compound, space group, system, theory, remark, calculated bandgap energy [eV], experimental value
alpha-Li2O, -, +4.5% [001]/[110] shear strain, DSH, -, 8.9, unstrained Li2O (Fm-3m): band gap = 8.0 eV (single crystal)
Y3ZrTi2N6, #12, -, vdW-DF3-opt1, -, 0.0, -
IrCu2Al3, #164, -, HSE03+SOC, -, 0.0, -
In3SbSe2, #71, under 0.5 GPa, AM05, -, 0.0, -
YAgSeS, P3m1, 1 + 1 superlattice, HISS, -, 3.2, -
KScTeSe, #1, -, TM, -, 1.1, -
Mg3HfTi2Zr3Pd3, #35, -, PBEsol, doubtful: it relaxed to a cell whose proportions differ from the given one's by over 8%, 0.0, -
ReRh2, #71, -, MS-PBEl, -, 0.0, -
BeCd3S2Se2, #160, "biaxial ε∥ = -0.5%, (10-10) plane", GW (G0W0 from r2SCAN), -, 2.0, -
Pb3Sn3SeS5, #8, "biaxial ε∥ = +0.75%, (100) plane", PBEsol, -, 0.3, -
Ta2Nb2Pt, Cm, -, HSE06, -, 0.0, -
La2PtNiN, P4/mmm, -, r2SCAN, -, 0.0, -